DFT results

| crystal | symmetry | case | theory | remark | result | measured |
|---|---|---|---|---|---|---|
| Mn2Ge | P63/mmc | (10-10) surface, 7.1 Å film | HSE06 | - | magnetization M 2.5 μB/atom | - |
| CaPdRuGe2 | I-4m2 | Pt substituting for Pd, 1 in 5 | r2SCAN+rVV10+SOC | - | DOS within ~0.4 eV of EF 0.360 states/eV per atom | - |
| barium rhodium gallium arsenide BaRh2GaAs | I4mm | (100) facet, 4.2 Å slab | r2SCAN | - | theoretical band gap 0.0 eV | - |
| strontium silver telluride SrAg2Te2 | P-3m1 | - | HSE06 | - | theoretical direct gap Eg,dir 1.717 eV; direction-averaged hole mass mh (harmonic mean) 0.263 m_0 | - |
| intermetallic Rh3CuAl2 | P4/mmm | neutral Al vacancy, cell size N_atoms = 24 | r2SCAN+rVV10 | - | DOS within ~0.4 eV of EF 0.705 states/eV per atom | - |
| niobium vanadium nitride Nb3VN4 | P3m1 | neutral N vacancy (site 3 of 4), relative to the pure elements, supercell of 32 atoms | HSE06 | doubtful: it includes the strain energy of another functional's geometry | E_form 2.3 eV | - |
| intermetallic TiFeIrGa | F-43m | substitutional Pd on the Ir site, 1 out of 8 | PET-OMat-S (machine-learned potential) | - | substitution energy 0.6 eV | - |
| intermetallic PtCu2Ag3 | Cm | - | LDA | - | DOS within ~0.4 eV of EF 0.332 states/eV per atom | - |
| scandium aluminum nitride Sc7AlN8 | Pmmm | substitutional O on the N site (site 1 of 4), 1 out of 16 | HSE06 | - | theoretical largest spacing between adjacent energy levels near the Fermi level 1.053 eV; theoretical gap between the highest occupied and lowest unoccupied levels 0.000 eV | - |
| Ti2Sn | Cmcm | (001) surface, 6.6 Å film | PBEsol | - | WF 4.2 eV | - |
| Fe2B (diiron boride) | I4/mcm | (100) facet, 10.0 Å slab | HSE06 | - | theoretical band gap 0.0 eV | bulk Fe2B (I4/mcm): band gap = 0 eV (a metal, no gap) |
| intermetallic LaRh6In5 | Cmmm | (010) facet, 20.4 Å slab | r2SCAN | - | DOS within ~0.2 eV of EF 0.464 states/eV per atom | - |